Compound  Symmetry  System  Functional  Result
HfZr2NbN4  P2/m  -  r2SCAN  density of states within about 0.4 eV of the Fermi level 0.357 states/eV per atom
TaSn2S4Se2  C2/m  neutral S vacancy (next to 1 Sn and 2 Ta), 27-atom cell  rVV10  density of states within about 0.4 eV of the Fermi level 0.350 states/eV per atom
monoclinic Zr₄AsSeS₄  Cm, no. 8  -  r2SCAN  density of states within about 0.4 eV of the Fermi level 0.411 states/eV per atom; energy of mixing from Zr4AsSe5 and Zr4AsS5 in the C2/m structure -4.845 meV/atom
D022 vanadium trialuminide  -  Hg dopant on an Al site (site 2 of 2), 1 in every 27 substituted  mBEEF  density of states within about 0.4 eV of the Fermi level 0.322 states/eV per atom
FeIr4  C2/m  Zn substituting for Fe, 1 in 6  PBEsol  density of states within about 0.4 eV of the Fermi level 0.927 states/eV per atom; spin polarisation near the Fermi level 1.00 %; net spin moment of the cell 2.586 μB; largest spin moment on one atom 2.443 μB
VMn₃Te₈  -  Ga dopant on a Mn site in a sheet, 1 in every 9 substituted  HSE06  density of states within about 0.4 eV of the Fermi level 0.243 states/eV per atom; spin polarisation near the Fermi level 36.21 %; largest spin moment on one atom 3.947 μB
tetragonal TiNbSi₂As₂  P4mm, no. 99  -  r2SCAN  density of states within about 0.4 eV of the Fermi level 0.291 states/eV per atom
hexagonal LaIr₃Ni₂  P6/mmm, no. 191  Pd dopant on a Ni site, 1 in every 12 substituted  HSE06  density of states within about 0.4 eV of the Fermi level 0.560 states/eV per atom
tetragonal MgLa₉Sn₂  P4/mmm, no. 123  neutral Mg antisite on the Sn site, supercell size: 24 atoms  r2SCAN+SOC  density of states within about 0.4 eV of the Fermi level 1.228 states/eV per atom
cubic Nb₃Rh  Pm3̄n, no. 223  W dopant on a Nb site, 4.17% W-doped  HSE06  density of states within about 0.4 eV of the Fermi level 0.584 states/eV per atom
orthorhombic Hf₂Fe₂Ir₄Co₃NiGa₄  Fmm2, no. 42  -  BEEF-vdW  density of states within about 0.4 eV of the Fermi level 0.501 states/eV per atom; spin polarisation near the Fermi level -39.03 %; largest spin moment on one atom 2.663 μB
monoclinic Li₁₀ZnAgCu₂  C2, no. 5  -  PBEsol  density of states within about 0.4 eV of the Fermi level 0.358 states/eV per atom; energy of mixing from Li5AgCu and Li5ZnCu in the Imm2 structure -5.428 meV/atom
Cu7P  Fm-3m  -  HSE06  density of states within about 0.4 eV of the Fermi level 0.173 states/eV per atom
L21 TiCu₂Al  -  Ni dopant on a Cu site, 1 in every 16 substituted  r2SCAN+rVV10  density of states within about 0.4 eV of the Fermi level 0.386 states/eV per atom
Ba3Au3Ag2  Cmcm  -  PBEsol  density of states within about 0.4 eV of the Fermi level 0.437 states/eV per atom; shear modulus (Hill average) 18.14 GPa; Young's modulus (Hill average) 47.59 GPa; Poisson's ratio (Hill average) 0.312; longitudinal speed of sound in a polycrystal 2.703 km/s; transverse speed of sound in a polycrystal 1.413 km/s
trigonal ZrTi₄Se₁₀  P3̄m1, no. 164  neutral Se self-interstitial, supercell size: 45 atoms  LDA  density of states within about 0.4 eV of the Fermi level 0.389 states/eV per atom
Ca2Ir5B4  Fmmm  Au substituting for Ir (site 3 of 3), 1 in 15  PBEsol  density of states within about 0.4 eV of the Fermi level 0.190 states/eV per atom
rhombohedral Sc₄Pt₃Ga  R3̄m, no. 166  neutral Pt-site vacancy (8-fold site), supercell size: 32 atoms  MGGAC  density of states within about 0.4 eV of the Fermi level 0.558 states/eV per atom
trigonal Zr₂TaNbTe₈  P3̄m1, no. 164  Se dopant on a Te site (site 1 of 4), 1 in every 24 substituted  r2SCAN+D3(BJ)  density of states within about 0.4 eV of the Fermi level 0.471 states/eV per atom
hexagonal Hf₃RhCoCuAl₃  P6̄, no. 174  neutral Co antisite on the Al site, supercell size: 27 atoms  HSE06  density of states within about 0.4 eV of the Fermi level 0.313 states/eV per atom; spin polarisation near the Fermi level 0.71 %; largest spin moment on one atom 1.915 μB
tetragonal HfCo₂BSi  I4mm, no. 107  -  r2SCAN+rVV10  density of states within about 0.4 eV of the Fermi level 0.426 states/eV per atom
tetragonal La₂Pd₃CuAl₄  P4̄m2, no. 115  -  HSE06  density of states within about 0.4 eV of the Fermi level 0.596 states/eV per atom
tetragonal CuNi₅Te₈  I4̄m2, no. 119  Zn dopant on a Ni site (4-fold site), 1 in every 10 substituted  HISS  density of states within about 0.4 eV of the Fermi level 0.468 states/eV per atom
rhombohedral HfZr₃V₃N₇  R3m, no. 160  Sn dopant on a vanadium site (site 1 of 3), 16.7% Sn-doped  r2SCAN+rVV10+SOC  density of states within about 0.4 eV of the Fermi level 0.443 states/eV per atom